compound; space group; case; method; result
CeLaCo2Si2; P4mm; -0.5% biaxial strain in the (001) plane; DFT-PBEsol; "a-axis lattice constant 3.963 Å; cell parameter along the c axis 6.953 Å; mass density 6.890 g/cm³; average nearest-neighbour interatomic distance 2.518 Å; shortest Co nearest-neighbour distance 2.290 Å; longest Co bond length in the first coordination shell 2.316 Å"
Pb2BiTaO6 (lead bismuth tantalum oxide); Amm2, No. 38; (001) in-plane biaxial strain of +0.8%; DFT-PBE; "a-axis lattice constant 8.175 Å; lattice parameter b 6.445 Å; cell parameter along the c axis 6.794 Å; mass density 8.354 g/cm³; average nearest-neighbour interatomic distance 2.084 Å; shortest Ta nearest-neighbour distance 1.847 Å"